Task: estimate the PBEsol ΔSCF on r2SCAN+rVV10 geometries result for an O atom (bonded to C and Si, and to Zr of the surface) of intact adsorbed SiMe3(OMe) on clean monoclinic ZrO2(-111) surface (coverage 0.75 per nm²) (remark: not checked against measurements; at best metastable, as a reacted form is lower).
Answer: core-level O 1s binding-energy shift (relative to O bonded to C and Si in gaseous SiMe3(OMe)) 0.47 eV

Q: What does r2SCAN ΔSCF on r2SCAN+rVV10 geometries give for an O atom (bonded to C, and to Mg of the surface; one of 2 alike) of intact adsorbed CoCp(CO)2 on bare MgO(100) (coverage 0.71 per nm²) (remark: not checked against measurements; less sure, as electrons probably drifted into a level that the hole pulls down)?
A: The core-level O 1s binding-energy shift (relative to O bonded to C in gaseous CoCp(CO)2) is -0.33 eV and the final-state (screening) part of the O 1s shift (relative to O bonded to C in gaseous CoCp(CO)2) is -0.95 eV.

Task: estimate the HSE06 ΔSCF result for an added O atom (bonded to 3 Si at 1.78 to 1.85 Å; 1.5 Å into the 4H-SiC from the interface at the Si face (0001) of 4H-SiC) at a regular C-C bond with added O (charge +2; 0.9 Å into the 4H-SiC from the interface at the Si face (0001) of 4H-SiC) in a stack of SiO2 on the polar faces of 4H-SiC (model 4) (remark: atoms' shifts narrowly missed their lab check; one small model of the interface; atoms move off their sites; the passivant doesn't stay bonded at the defect; a bond of the stack has broken; the named bond stays whole, and another breaks; includes this model's interface dipole).
Answer: core-level shift (CLS) of O 1s from its mean binding energy inside the pristine (defect-free) amorphous SiO2 1.61 eV

Q: What does r2SCAN ΔSCF give for a hydroxyl's O at interstitial H (charge +1) in amorphous indium gallium oxide with an atomic In:Ga ratio of 3:1 (remark: a learned potential made the glass; without the cell's charged background, about 0.2 eV higher per unit of positive charge; some sites aren't minima in HSE06; some sites include a lasting rearrangement of the glass)?
A: The site-averaged O 1s CLS (33 sites, site BE minus mean O BE in the defect-free film) is 1.56 eV, the O 1s BE shift vs. the defect-free film's O mean (lowest of 33 sites) is 0.94 eV, the O 1s core-level binding energy shift relative to the O average in the defect-free film (maximum over 33 sites) is 2.82 eV, the relative O 1s binding energy (O mean in the defect-free film set to zero), mean across the 9 sites with 2 In + 1 Ga coordination is 1.72 eV, the O 1s XPS binding-energy shift from the element's average in the defect-free film (mean over the 17 sites 3-fold coordinated by In) is 1.47 eV and the relative O 1s binding energy (O mean in the defect-free film set to zero), mean across the 3 sites with 1 In + 1 Ga coordination is 1.64 eV.

Q: What does PBEsol ΔSCF on HSE06 geometries give for an O atom (bonded to 1 P at 1.64 Å and 1 Si at 1.64 Å with an angle of 152°; bonded to the added P; 0.7 Å into the Si from the interface) at a Si dangling bond (backed by two Si and one O) with P in place of the Si (charge 0; 1.1 Å into the Si from the interface) in a stack of (001)Si/SiO2 structure (remark: atoms' shifts narrowly missed their lab check; one small model of the interface; includes this model's interface dipole)?
A: The core-level shift (CLS) of O 1s from its mean binding energy inside the pristine (defect-free) amorphous SiO2 is -1.23 eV, the initial-state term of the O 1s XPS chemical shift, measured from the mean peak position within the amorphous SiO2 layer of the model without the defect is 0.35 eV and the core-hole screening part of the oxygen 1s XPS peak shift from the mean position inside the defect-free amorphous SiO2 layer is -1.58 eV.

Q: What does HSE06 ΔSCF on r2SCAN geometries give for Br(O) in beta-Ga2O3 (charge +1, on the O site with 3 Ga at 1.84 to 1.94 Å, atom: O with 4 Ga at 1.89 to 2.08 Å, 3.0 Å from the defect) (remark: such values missed their lab check)?
A: The O 1s XPS chemical shift vs. the equivalent site in the defect-free crystal is 0.51 eV and the O 1s core-level shift with respect to the site-averaged pristine bulk value is 0.61 eV.

Task: estimate the PBEsol ΔSCF on r2SCAN+rVV10 geometries result for an O atom (in AlClHO; bonded to H and Al, and to Hf of the surface) of the adsorbed product of the step O-AlMeCl* + H2O → O-AlCl(OH)* + CH4 (earlier: AlMe2Cl monomer binds at O-H and loses Me as CH4) on hydroxyl-covered monoclinic HfO2(-111) with OH densities of 2.3 nm⁻² (terminal) and 2.3 nm⁻² (bridging) (coverage 0.76 per nm²) (remark: not checked against measurements; the product may have lower forms).
Answer: O 1s binding energy shift relative to O bonded to 2 H in gas-phase H2O -2.32 eV

Q: What does LAK ΔSCF on r2SCAN geometries give for an O atom (neighbours Ga at 1.86 Å (which has 5 O), Ga at 1.91 Å (5 O), Zn at 2.03 Å (4 O); 2.8 Å from the defect) at an O vacancy holding one H (charge +1; as H on metal; the missing O was bonded to 1 In, 1 Ga and 1 Zn; nearest metals In at 1.7 Å, Zn at 2.1 Å, Ga at 2.4 Å, In at 3.2 Å and In at 3.4 Å) in a-InGaZnO (In:Ga:Zn = 2:3:1) (remark: not checked against measurements; a learned potential made the glass; includes a lasting rearrangement of the glass; without the cell's charged background, about 0.2 eV higher per unit of positive charge)?
A: The EB(O 1s) − ⟨EB(O 1s, defect-free film)⟩ is -0.08 eV.

Q: What does HSE06 ΔSCF give for an O atom (bonded to 2 Hf at 2.12 to 2.19 Å and 2 Zr at 2.14 to 2.29 Å; 2.4 Å from the defect's centre; 5.1 Å into the orthorhombic Hf0.5Zr0.5O2 from the interface) at an O vacancy (charge 0; 5.9 Å into the orthorhombic Hf0.5Zr0.5O2 from the interface) in a stack of orthorhombic Hf0.5Zr0.5O2(100) on amorphous SiO2 (remark: atoms' shifts narrowly missed their lab check; one small model of the interface; the alloy is an ordered stand-in)?
A: The ΔBE (O 1s, same atom, with defect minus without) is 0.03 eV.

Q: What does r2SCAN ΔSCF give for an O atom (neighbours Ga at 1.82 Å (which has 4 O), Ga at 1.87 Å (5 O), In at 2.19 Å (5 O); 2.65 Å from the defect) at interstitial H (charge -1; as H on metal; nearest metals In at 1.8 Å, Ga at 2.9 Å, Ga at 3.0 Å, Ga at 3.2 Å and Ga at 3.3 Å) in amorphous indium gallium oxide with an atomic In:Ga ratio of 1:1 (remark: not checked against measurements; a learned potential made the glass; usually not the lowest form at this charge; without the cell's charged background, about 0.2 eV higher per unit of positive charge)?
A: The EB(O 1s) − ⟨EB(O 1s, defect-free film)⟩ is -0.60 eV.

Task: estimate the PBEsol ΔSCF on r2SCAN geometries result for La on Hf's site next to N on O's site in HfZrO4 (space group Pc) (polar orthorhombic phase, Hf and Zr in alternate (001) planes, charge +2, on the O site with 2 Hf at 2.12 to 2.24 Å and 2 Zr at 2.15 to 2.26 Å, atom: O with 1 Hf at 2.08 Å, 2 Zr at 2.12 to 2.22 Å, 1 La at 2.48 Å and 1 N at 2.66 Å, 2.5 Å from the defect) (remark: such values missed their lab check).
Answer: O 1s XPS chemical shift vs. the equivalent site in the defect-free crystal 0.30 eV and O 1s core-level shift with respect to the site-averaged pristine bulk value 0.53 eV

Task: estimate the r2SCAN ΔSCF result for a hydroxyl's O at interstitial H (charge -1; with two electrons trapped on metals) in amorphous indium gallium oxide with an atomic In:Ga ratio of 2:1 (remark: a learned potential made the glass; without the cell's charged background, about 0.2 eV higher per unit of positive charge; most sites may ionize in a larger cell; some sites aren't minima in HSE06; some sites include a lasting rearrangement of the glass; most sites are probably less stable than at charge +1).
Answer: site-averaged O 1s CLS (33 sites, site BE minus mean O BE in the defect-free film) 1.11 eV, O 1s BE shift vs. the defect-free film's O mean (lowest of 33 sites) 0.23 eV, O 1s core-level binding energy shift relative to the O average in the defect-free film (maximum over 33 sites) 2.07 eV, O 1s XPS binding-energy shift from the element's average in the defect-free film (mean over the 5 sites 2-fold coordinated by In) 0.80 eV, relative O 1s binding energy (O mean in the defect-free film set to zero), mean across the 10 sites with 2 In + 1 Ga coordination 1.38 eV and O 1s XPS binding-energy shift from the element's average in the defect-free film (mean over the 14 sites 3-fold coordinated by In) 0.99 eV

Task: estimate the LAK ΔSCF on r2SCAN geometries result for an O atom (neighbours Zn at 1.97 Å (which has 4 O), Zn at 2.05 Å (4 O), Zn at 2.07 Å (5 O), In at 2.10 Å (6 O)) in amorphous In-Zn oxide (In:Zn = 1:2) (defect-free, quenched sample 5) (remark: not checked against measurements; a learned potential made the glass).
Answer: EB(O 1s) − ⟨EB(O 1s, defect-free film)⟩ -0.30 eV

Q: What does HSE06 ΔSCF on r2SCAN geometries give for an O atom (neighbours Zn at 1.99 Å (which has 5 O), Zn at 2.00 Å (4 O), Zn at 2.01 Å (4 O), Zn at 2.03 Å (4 O)) in amorphous indium zinc oxide with an atomic In:Zn ratio of 1:5 (defect-free, quenched sample 3) (remark: not checked against measurements; a learned potential made the glass)?
A: The EB(O 1s) − ⟨EB(O 1s, defect-free film)⟩ is 0.16 eV.

Q: What does HSE06 ΔSCF give for an O atom (bonded to 1 Al at 1.77 Å, 1 Ga at 1.94 Å and 1 In at 2.19 Å; 2.3 Å from the defect's centre; 0.2 Å into the amorphous InGaZnO4 from the interface) at an O vacancy (charge 0; 0.2 Å into the amorphous InGaZnO4 from the interface) in a stack of a-Al2O3-coated a-InGaZnO4 (remark: atoms' shifts narrowly missed their lab check; one small model of the interface)?
A: The core-level shift (CLS) of O 1s from its mean binding energy inside the pristine (defect-free) amorphous InGaZnO4 is -0.16 eV.

Q: What does r2SCAN ΔSCF on HSE06 geometries give for an O atom (bonded to 1 O at 1.44 Å, 1 In at 2.13 Å and 1 Hf at 2.34 Å; bonded to the added In; 1.3 Å into the amorphous HfO2 from the interface) at In on Hf's site (charge +1; 0.6 Å into the amorphous HfO2 from the interface) in a stack of a-HfO2-coated a-InGaZn4O7 (remark: atoms' shifts narrowly missed their lab check; one small model of the interface; includes a wider rearrangement of the stack)?
A: The ΔBE (O 1s, same atom, with defect minus without) is 2.81 eV.

Q: What does r2SCAN ΔSCF give for an O atom (of a hydroxyl; neighbours Ga at 1.85 Å (which has 4 O), Zn at 2.13 Å (5 O); H at 0.981 Å; 0.98 Å from the defect) at interstitial H (charge -1; as a hydroxyl; nearest metals Ga at 2.3 Å, Ga at 2.5 Å, Ga at 2.6 Å, Zn at 2.7 Å and Ga at 2.9 Å) in amorphous gallium zinc oxide with an atomic Ga:Zn ratio of 5:1 (remark: a learned potential made the glass; metals trap two of the electrons; without the cell's charged background, about 0.2 eV higher per unit of positive charge)?
A: The EB(O 1s) − ⟨EB(O 1s, defect-free film)⟩ is 0.70 eV.

Task: estimate the HSE06 ΔSCF result for an O atom (bonded to 2 Si at 1.70 to 1.71 Å and 1 Hf at 2.43 Å; 1.6 Å from the defect's centre; 0.5 Å into the amorphous SiO2 from the interface) at an O vacancy (charge +2; 0.6 Å into the amorphous SiO2 from the interface) in a stack of monoclinic HfO2(001) slab supported on non-crystalline SiO2 (remark: atoms' shifts narrowly missed their lab check; one small model of the interface; atoms move off their sites; includes this model's interface dipole).
Answer: O 1s core-level shift relative to the mean binding energy inside the defect-free monoclinic HfO2 3.22 eV

Task: estimate the r2SCAN ΔSCF result for a random atom in amorphous Ga-Zn oxide (Ga:Zn = 1:2) (defect-free) (remark: not checked against measurements; a learned potential made the glass).
Answer: O 1s XPS binding-energy shift from the element's average in the defect-free film (mean over the 6 sites 4-fold coordinated by Zn) -0.10 eV, site-averaged Zn 2p CLS (14 sites, site BE minus mean Zn BE in the defect-free film) 0.11 eV, Zn 2p BE shift vs. the defect-free film's Zn mean (lowest of 14 sites) -0.57 eV, Zn 2p core-level binding energy shift relative to the Zn average in the defect-free film (maximum over 14 sites) 0.56 eV, 1σ spread of the Zn 2p core-level binding-energy shift over 14 sites 0.28 eV and Zn 2p XPS binding-energy shift from the element's average in the defect-free film (mean over the 9 sites 4-fold coordinated by O) 0.09 eV

Task: estimate the HSE06 ΔSCF on r2SCAN geometries result for an O atom (neighbours Ga at 1.85 Å (which has 4 O), Ga at 1.98 Å (5 O), In at 2.20 Å (6 O), Zn at 2.24 Å (5 O)) in a-InGaZnO (In:Ga:Zn = 1:4:1) (defect-free, quenched sample 3) (remark: not checked against measurements; a learned potential made the glass).
Answer: EB(O 1s) − ⟨EB(O 1s, defect-free film)⟩ 0.48 eV

Task: estimate the r2SCAN ΔSCF on HSE06 geometries result for an O atom (bonded to 3 Al at 1.76 to 1.87 Å; 3.2 Å from the defect's centre; 5.0 Å into the amorphous Al2O3 from the interface) at an O vacancy (charge 0; 2.8 Å into the amorphous Al2O3 from the interface) in a stack of Al2O3/As-terminated In0.5Ga0.5As(001) (remark: atoms' shifts narrowly missed their lab check; one small model of the interface; the alloy is an ordered stand-in; not converged with the cell's size).
Answer: core-level shift (CLS) of O 1s from its mean binding energy inside the pristine (defect-free) amorphous Al2O3 -0.48 eV

Q: What does r2SCAN ΔSCF give for the Si(Y)–Si(Y) pair in cubic Y2O3 (space group Ia-3, #206) (charge +2, on the Y site with 6 O at 2.25 to 2.33 Å, atom: O with 1 Si at 1.69 Å and 3 Y at 2.43 to 2.54 Å, 1.7 Å from the defect) (remark: such values missed their lab check)?
A: The ΔEB(O 1s) relative to the perfect crystal is 1.66 eV, the initial-state component of the oxygen 1s XPS chemical shift, referenced to the defect-free host is 1.24 eV and the final-state relaxation contribution to the O 1s BE shift from the perfect-lattice value is 0.42 eV.

Task: estimate the HSE06 ΔSCF result for an O atom (bonded to 2 Hf at 1.97 to 2.31 Å and 1 Zr at 2.16 Å; 3.5 Å from the defect's centre; 2.3 Å into the amorphous Hf0.5Zr0.5O2 from the SiO2/Hf0.5Zr0.5O2 interface nearest the channel's lower face) at interstitial H (charge -1; 4.4 Å into the amorphous Hf0.5Zr0.5O2 from the SiO2/Hf0.5Zr0.5O2 interface nearest the channel's lower face) in a stack of Hf0.5Zr0.5O2/SiO2 on a (001)-oriented silicon substrate (remark: atoms' shifts narrowly missed their lab check; one small model of the interface; includes a wider rearrangement of the stack; not converged with the cell's size).
Answer: ΔBE (O 1s, same atom, with defect minus without) -0.31 eV

Task: estimate the r2SCAN ΔSCF on r2SCAN+rVV10 geometries result for an O atom (bonded to 2 Si of the surface; one of 2 alike) of reacted O2 (split into 2 × O (on Si)) on (2×1)-reconstructed Si0.5Ge0.5(100) with each dimer atom capped by a single Cl (coverage 0.82 per nm²) (remark: not checked against measurements; one random arrangement of the alloy; other products may be lower).
Answer: O 1s binding energy shift relative to O bonded to 2 H in gas-phase H2O -2.74 eV, initial-state contribution to the oxygen 1s chemical shift from oxygen with 2 bonded hydrogen neighbours in H2O vapour 1.42 eV and O 1s final-state shift (screening part only) vs. O bonded to 2 H in H2O(g) -4.16 eV